amorphous In-Ga-Zn-O (In:Ga:Zn = 2:2:1), H on metal at interstitial H (charge -1) by LAK on r2SCAN geometries (remark: such values missed their lab check, which had only other elements; a learned potential made the glass; some sites aren't minima in HSE06; some sites include a lasting rearrangement of the glass; most sites probably have a lower form) => absolute ²H quadrupole coupling constant C_Q, averaged over 32 sites 0.058 MHz, min. absolute ²H QCC (C_Q, 32 sites) 0.014 MHz, largest absolute ²H quadrupole coupling constant C_Q among 32 sites 0.089 MHz, 1σ scatter of absolute ²H C_Q values over 32 sites 0.017 MHz, size of the quadrupole coupling C_Q of ²H (mean over the 4 sites where it's bonded to 1 Ga) 0.078 MHz, size of the quadrupole coupling C_Q of ²H (mean over the 3 sites where it's bonded to 1 Ga and 1 Zn) 0.059 MHz
imidazole adsorbed on amorphous Al2O3 with 7.2 OH per nm², coverage 0.90 per nm², intact by r2SCAN+rVV10 (remark: one small patch, and a learned potential made the glass; the surface is metastable, as it has a lower form) => net atoms-in-molecules (Bader) charge on the adsorbate 0.03 e, VL shift upon adsorption -1.30 eV
4H-SiC, Co-on-C substitution (Co_C), Wyckoff 2a site, 4-fold coordinated by Si, mean neighbour distance 1.89 Å by DD-RSH-CAM (remark: less sure for a partly filled d or f shell; a charge may not be stable; this method missed its lab check) => donor level (+/0) above E_v 2.54 eV, donor level (+/0) below E_c 0.80 eV, acceptor level (0/-) above E_v 2.66 eV, acceptor level (0/-) below E_c 0.67 eV
Ru(0001) surface reaction step RuCl2(CO)3(s) + AlH2(s) → RuCl(CO)3(s) + AlH2Cl(s), with (s) denoting an adsorbed surface species by optB88-vdW//rev-vdW-DF2 (remark: the same calculation in rev-vdW-DF2 missed its lab check; the barrier may be too low, as DFT didn't follow the whole path) => activation barrier from reactants adsorbed at infinite separation 0.22 eV